Simulation summary

free-standing brookite TiO$_2$ nanosheet with (001) faces and 6 cation layers, top and bottom surfaces each with 1 × (3 O removed, 2 N put in their place) per 50 Å² in-plane cell, indices in the 9.2 × 5.4 × 5.1 Å basis by r2SCAN+rVV10 (remark: not checked against measurements) → ⟨d$_M$–O⟩ for surface μ_3-O 1.96 Å, average Bader charge of 3-fold coordinated surface O -1.22 e
unsupported 6-cation-layer HfO$_2$ ($\bar{1}$11) slab cleaved from the monoclinic P21/c phase, double-sided H$_2$O adsorption, 2 per side per 44 Å² cell by r2SCAN+rVV10 (remark: not checked against measurements) → ⟨d$_M$–O⟩ for surface μ_3-O 2.12 Å, average Bader charge of 3-fold coordinated surface O -1.32 e, ⟨d$_M$–O⟩ for surface μ_4-O 2.17 Å, average Bader charge of 4-fold coordinated surface O -1.35 e, average metal–OH bond length of surface μ_1-OH 2.09 Å, mean net Bader charge of OH attached to 1 cation at the surface -0.69 e